Computed values

Formula & Case & Theory & Remark & Arrhenius activation energy of the surface reaction starting from the adsorbed state at 250 °C [eV] & Common logarithm of the forward reaction rate coefficient (per second, from the adsorbed state) at 250 °C & log10 of the backward rate constant (s⁻¹) at 250 °C & log10 of the reaction probability per surface collision at 250 °C \\
\hline
amorphous SiO2 surface bearing 4.1 OH groups per nm² & reaction O-H* + HfCl4 → O-HfCl3* + HCl at a full inhibitor layer of pivalic acid (bound by tBuCOOH + OH* → C5H9O2* + H2O; 2.8 per nm²), 1.45 nm² cell, gas at 10 Pa & transition-state theory on HSE06-D3(BJ)//r²SCAN+rVV10 & not checked against measurements; one patch of a glass that a learned potential made; the slab has a lower form; with estimated vibrations & 0.64 & 6.9 & 11.6 & -0.2 \\